Simulation summary

low-density a-InGaZnO4 model with ρ = 4.75 g·cm⁻³, 9 non-hydroxyl O atoms (those within 4 Å of the defect) at interstitial H (charge +1; as a hydroxyl; nearest metals Zn at 2.4 Å, In at 2.5 Å, Zn at 2.6 Å, Ga at 3.3 Å and Ga at 3.7 Å)
functional: DFT (r2SCAN)
remark: not checked against measurements; a learned potential made the glass; without the cell's charged background, about 0.2 eV higher per unit of positive charge
average initial-state O 1s BE shift vs. the same atoms in the defect-free cell: 0.25 eV